DFT results

We ran r2SCANh on ordered Si0.5Sn0.25Ge0.25 in Cm, monoclinic (remark: doubtful: it includes the strain energy of another functional's geometry) and found that its ΔH_mix relative to SiSn (P63mc) and SiGe (P63mc) is 20.70 meV per atom.